Calculated properties

tetragonal TiAl3 (I4/mmm, #139), Cl at a vacancy trap on the Al sublattice, minimum-energy Al position, Cl coordination: 4 Ti + 8 Al | r2SCAN+rVV10 on rescaled r2SCAN geometries (remark: not checked against measurements) | Eb of interstitial Cl to the vacancy (no ZPE, Eb > 0 for attraction) 5.03 eV | energy released when the vacancy captures an interstitial Cl atom (positive if exothermic, with r²SCAN zero-point correction) 5.05 eV
gaseous Ta(NH2)⁺, cation of: amidotantalum | ωB97M-V//ωB97X-D3(BJ) (remark: a ground state's spin is unsure) | ground-state 2S + 1 value 4
gaseous SiHCl3⁻, doublet, anion of: trichlorosilane (TCS) | ωB97X-D3(BJ) | R_Si–H 1.486 angstrom | shortest distance from the central silicon atom to a ligand chlorine atom 2.119 angstrom | maximum centre-to-ligand Si–Cl distance 2.270 angstrom | smallest ∠(Cl–Si–Cl) 98 ° | θ_max(Cl–Si–Cl) 160 ° | smallest angle between Si–Cl and Si–H bonds at the same Si atom 94 °
α-cristobalite SiO2(101) with a surface fluorine density of 4.9 nm⁻², etch step (*O)3SiF + HF(g) + H2O(g) → (*O)2SiF2 + *OH + H2O(g) (HF breaking the Si-O back bond, with H2O as the proton's relay), 1.63 nm² surface cell | transition-state theory on r2SCAN+rVV10 (remark: this method missed its lab check on barriers; a lower path may exist) | log₁₀[k(25 °C)/s⁻¹] for reaction from the adsorbed complex -4.4 | log₁₀[k(250 °C)/s⁻¹] for reaction from the adsorbed complex 2.1 | log₁₀[k(600 °C)/s⁻¹] for reaction from the adsorbed complex 5.5
(CH3)3CN adsorbed on Mo(110) precovered with 7.1 Cl per nm², 1.12 nm² cell | RPBE//rev-vdW-DF2 (remark: the same calculation in rev-vdW-DF2 missed its lab check on clean surfaces) | formation energy referenced to gas-phase CH4, NH3 and H2 4.43 eV | adsorption energy relative to that on the clean surface (positive = destabilized) 1.91 eV
monoclinic InGaZnO4 (P2/m, #10), gallium–oxygen divacancy, no cation disorder, O site with first shell of 2 Ga + 2 Zn at mean distance 1.99 Å, net spin moment 2 μB in charge state +1 and 1 μB in charge state 0 | r2SCAN + one-dimensional multiphonon theory with HSE06 coupling (remark: one charge is never the lowest (negative U); other routes probably dominate; depends on where the coupling is taken; such values missed their lab check badly, and real capture can be far faster) | direct multiphonon electron capture cross-section at 300 K, charge state +1 3.5e-22 cm²
gaseous GaHEt, name: ethylhydridogallium | ωB97X-D3(BJ) | zero-point energy 1.903 eV
aqueous conversion of [Ni(C6H12NO4)(H2O)2]⁺ (octahedral, triplet, ligand bound by 2 alcohol OH, 1 amine N and 1 carboxyl O, protonated at coordinated alcohol O ×2) to [Ni(C6H12NO4)(H2O)3]⁺ (octahedral, triplet, ligand bound by 1 alcohol OH, 1 amine N and 1 carboxyl O, protonated at alcohol O and coordinated alcohol O), balanced by liquid water; ligand, in any protonation state: bicinate | PBE0-D3(BJ)/SMD//B3LYP-D4 with no outer waters (remark: not checked against measurements) | ΔG° at 25 °C 8.6 kJ mol⁻¹
clean W(110) surface, reaction Hf(NMe2)4 → Hf(NMe2)3* + NMe2* (Hf(NMe2)4 = tetrakis(dimethylamido)hafnium) at a full inhibitor layer of diethyl sulfide (bound by Et2S → C2H5S* + C2H5*; 2.7 per nm²), 1.48 nm² supercell | rev-vdW-DF2//r2SCAN+rVV10 (remark: not checked against measurements; the inhibitors move aside, over an unknown barrier) | TS energy relative to separated reactants 1.95 eV | activation barrier from the adsorbed state 2.58 eV | ΔETS = ETS(with inhibitor) − ETS(without inhibitor), best site on each surface 4.95 eV | reaction energy from the separated reactants to the adsorbed products 1.34 eV
cubic V (Im-3m, #229) | optB88-vdW (remark: has imaginary modes) | percentage deviation of the relaxed volume from the rev-vdW-DF2 result 0.9 %
Si(CH3)(NH2)2–NHSiH3 + H2O (aqueous Si–N cleavage assisted by H3PO4, SiCN cluster model), associative pathway, 3 additional explicit waters, etchant concentration 1 mol/L | LC-ωPBE-D3(BJ)/SMD//B3LYP-D4 (remark: this method missed its lab check; the change with temperature is unreliable; probably overstates the barrier, as another protonated group would leave first; ωB97M-V's Si-N barriers are far below those from measured etch rates) | log10 of the per-bond transition state theory rate in s⁻¹ at 80 °C in 1 M etchant 6.0 | log10 of the per-bond transition state theory rate in s⁻¹ at 160 °C in 1 M etchant 7.1
amorphous Al2O3 film surface with an areal OH density of 7.2/nm², reaction O-H* + MoO2Cl2 → O-MoO2Cl* + HCl at a full inhibitor layer of HCOOH (bound by HCOOH + OH* → CHO2* + H2O; 4.5 per nm²), 1.11 nm² supercell, gas pressure 10 Pa | transition-state theory on ωB97M-V//r2SCAN+rVV10 (remark: not checked against measurements; an unconfirmed saddle; one patch of a glass that a learned potential made; the slab has a lower form; with estimated vibrations) | log10(net TOF / s⁻¹) at 250 °C, without competing reactions -7.2 | log10(net TOF / s⁻¹) at 400 °C, without competing reactions -5.8 | log10(net TOF / s⁻¹) at 550 °C, without competing reactions -4.9
O vacancy with 2 added F atoms near the amorphous Al2O3/bixbyite In2O3(001) interface, 4.7 Å deep in bixbyite-phase In2O3, relative to interface 1 | r²SCAN (remark: one site in one model; not checked against measurements) | binding energy (positive if bound) relative to 2 separate atoms of interstitial F 7.2 Å into the bixbyite In2O3 (Fermi level at the VBM of bixbyite In2O3) 1.93 eV | binding energy (positive if bound) relative to 2 separate atoms of interstitial F 7.2 Å into the bixbyite In2O3 (Fermi level at mid-gap of bixbyite In2O3) 4.16 eV | binding energy (positive if bound) relative to 2 separate atoms of interstitial F 7.2 Å into the bixbyite In2O3 (Fermi level at the CBM of bixbyite In2O3) 4.16 eV
tetragonal SrPt2Cd4 (P42/mnm, #136), relaxed using the r2SCAN functional | r2SCAN + SOC | product of bulk resistivity and electron mean free path for current along a, with constant mean free path 19.5 ×10⁻¹⁶ Ω m² | ρ₀λ product along c (constant mean free path approximation) 12.0 ×10⁻¹⁶ Ω m² | ρλ (constant λ, from direction-averaged σ) 16.1 ×10⁻¹⁶ Ω m²
Si(111) with a monolayer of H (one on each outermost Si atom), etch step (*Si)GeH2(OH) + H2O(g) → *SiH + GeH2(OH)2(g) (H2O breaking the last Ge-Si back bond), 1.15 nm² surface cell | r2SCAN+rVV10 (remark: the reference surface relaxed to a lower form) | zero-point energy correction to the barrier relative to the adsorbed reactant -0.04 eV | transition-state ZPVE relative to that of the separated reactants 0.03 eV | ΔZPE for reactant adsorption 0.07 eV | zero-point correction ΔE_ZPE to the energy of reaction from isolated reactants to isolated products -0.01 eV
gas-phase dissociative ionization e⁻ + GaMe(SiMe3) → Ga(SiMe3)⁺ + CH3 + 2 e⁻ | r2SCAN-D4//ωB97X-D3(BJ) (remark: not checked against measurements) | thermochemical threshold at 0 K 8.22 eV
unsaturated bond on a C atom bonded to three Si atoms, close to the interface of SiO2 on 4H-SiC(11-20), 0.8 Å into the 4H-SiC from interface 2, total charge 0, reaction: C• + H2 → C-H + H | r2SCAN+rVV10 (remark: one path at one site in one model; the same calculation in HSE06 missed its lab check) | forward reaction barrier 0.88 eV | energy of the transition state relative to the final state 0.59 eV | reaction energy ΔEr (EFS − EIS) 0.29 eV
sinoite (Si2N2O), Fe-on-Si substitution, charge +1, spin 3/2, about C1 symmetry, nucleus: Si with 1 O at 1.61 Å and 3 N at 1.71 to 1.76 Å, 2.99 Å from the atom with the most spin | HSE (remark: the ground state is unsure; the isotropic part lacks core polarization) | ²⁹Si HFC Axx (principal value of smallest magnitude) -4.81 MHz | intermediate-magnitude principal value of the ²⁹Si hyperfine tensor -5.31 MHz | ²⁹Si principal hyperfine coupling constant of largest magnitude -7.48 MHz
the reaction Ti(N(CH3)2)4* → Ti(CH3NCH2)(N(CH3)2)3* + H* on Si-terminated C54-TiSi2(111) precovered with 17.6 Ti per nm², 1.82 nm² cell | optB88-vdW//rev-vdW-DF2 (remark: the same calculation in rev-vdW-DF2 missed its lab check on clean surfaces' barriers; the program warned about an electronic state; the barrier may be too high, as the path starts above the reactants' lowest state) | activation energy (Ea) relative to the adsorbed reactant state 0.57 eV
Sr-doped m-HfO2 (P21/c), 3.12 cat% Sr, with 1.56% compensating O vacancies, lattice-matched to the polar phase's (001) plane under +3% biaxial strain, own minimum-energy orientation, cation disorder from a single Hf31SrO63 SQS | LDA (remark: not checked against measurements) | shortest axis of the pseudocubic unit cell 5.047 angstrom | intermediate pseudocubic lattice parameter 5.132 angstrom | longest edge of the pseudocubic cell 5.349 angstrom
layered hexagonal AlN doped with 41.7 cat% Sc, held flat, Al28Sc20N48 SQS supercell, one configuration, coherent with wurtzite (0001) at -2% biaxial strain | r2SCAN+rVV10 (remark: not checked against measurements) | a-axis lattice parameter 3.242 angstrom | c lattice parameter 4.580 angstrom
beta-MoB | r2SCAN + Boltzmann transport (remark: this method missed its lab check) | electron-phonon resistivity at 295 K along [100] 15.8 micro-ohm cm | electrical resistivity due to phonon scattering at 295 K, current along b 12.3 micro-ohm cm | c-axis phonon-limited resistivity at 295 K 10.4 micro-ohm cm | phonon-limited electrical resistivity at 295 K, averaged over directions 12.5 micro-ohm cm
gas-phase dissociative electron attachment e⁻ + TiCl3(NHMe) → TiCl2(NHMe) + Cl⁻ | CCSD(T)//ωB97X-D3(BJ) (remark: not checked against measurements; some of this molecule's thresholds have a large triples correction) | thermochemical threshold at 0 K 0.70 eV
initially clean anatase TiO2(101) after adsorption of 3.4 HBr/nm², reaction HBr(g) → HBr(surface, split or whole), 1.16 nm² surface cell | rev-vdW-DF2//r2SCAN+rVV10 (remark: not checked against measurements) | average ΔE of reaction over the coverage range from zero to the present coverage -1.08 eV | mean ΔE_rxn from 2.6 nm⁻² up to this coverage -1.13 eV
clean Si(001)-2×1, reaction PH3(g) → PH2* + H* (dissociative adsorption; PH2 goes to the Si atom and H to the Ge atom) at the two atoms of one dimer (bare Si and bare Ge), 2.36 nm² cell | r2SCAN+rVV10 | ZPE correction to the activation barrier, relative to the adsorbed state -0.11 eV | change in the transition-state energy on including ZPE, versus separated reactants -0.01 eV | zero-point correction to E_ads before reaction 0.10 eV | ZPE correction to the reaction energy, separated reactants → product 0.05 eV
single Ge-for-Al substitution in the terminating Al plane of NiAl(100) | BEEF-vdW on rescaled rev-vdW-DF2 geometries (remark: the same calculation in rev-vdW-DF2 missed its lab check on pure metals; the clean slab may be magnetic) | E_sub (Ge replacing Al, solid Ge and Al as references) 0.04 eV
cubic Ta (Im-3m, #229), W substitutional | RPBE (remark: the same calculation in PBEsol missed its lab check) | isotropic elastic dipole (positive for lattice expansion) -3.1 eV
gas-phase reaction MgCp(OiPr) → MgCp + OiPr | r2SCAN-D4//PBE0-D3(BJ) (remark: not checked against measurements) | reaction enthalpy for bond cleavage at 298 K 376.6 kJ mol⁻¹
the aqueous cleavage of the Ta-O bond of TaO(OH)2-OTaO(OH)2 (a cluster model of Ta2O5) by F⁻, 3 further explicit waters, etchant at 1 mol/L, a path on which the metal first binds the new group | ωB97M-V/SMD//B3LYP-D4 (remark: this method missed its lab check; includes the metal's uptake of water; the metal may hold too few waters; forms with a further bridge, which can be much lower, were left out) | relative electronic energy of the pre-reactive complex (separated reactants set to zero) -146.8 kJ mol⁻¹ | electronic energy of the Ta–F bond-forming first transition state with respect to the separated reactants -142.9 kJ mol⁻¹ | relative electronic energy of the intermediate with the bond uncleaved and a new ligand other than water at the metal center (separated reactants = 0) -184.8 kJ mol⁻¹ | ΔE(TS2, Ta–O cleavage) relative to separated reactants -118.2 kJ mol⁻¹ | electronic energy ΔE of the product complex referenced to the free reactants -150.5 kJ mol⁻¹
HfO2/SiO2 on Si0.5Ge0.5(001) strained to Si, Si atom (bonded to 3 Si at 2.33 to 2.39 Å and 1 Ge at 2.40 Å; 1.7 Å into the Si0.5Ge0.5 from the Si0.5Ge0.5/SiO2 interface at the channel's lower face) in a stack | r2SCAN ΔSCF on HSE06 geometries (remark: atoms' shifts narrowly missed their lab check; one small model of the interface; the alloy is an ordered stand-in; the frozen core made Si's shifts 12% too large in test molecules) | core-level shift (CLS) of Si 2p from its mean binding energy at interior sites of the Si0.5Ge0.5 -0.13 eV
wurtzite Al0.75Sc0.25N alloyed with B at 8.33% of the cation sites, (0001) thin film, in-plane biaxial strain +3%, one Al32Sc12B4N48 quasirandom supercell, homogeneous ferroelectric switching along the path through the planar h-BN-like configuration | HSE06 on r2SCAN+rVV10 geometries | calculated energy gap (at the transition state) 2.79 eV
free pair of neutral neon and osmium atoms, pair energy minus the sum of the isolated-atom energies, lowest state found | scalar-relativistic MP2 (remark: not checked against measurements; lacks spin-orbit coupling, which matters here) | pair interaction energy at an interatomic distance of 0.9 Å 127.7 eV | pair interaction energy at an interatomic distance of 1 Å 80.85 eV | pair interaction energy at an interatomic distance of 1.1 Å 51.20 eV | pair interaction energy at an interatomic distance of 1.2 Å 32.47 eV | pair interaction energy at an interatomic distance of 1.3 Å 20.79 eV | pair interaction energy at an interatomic distance of 1.4 Å 13.62 eV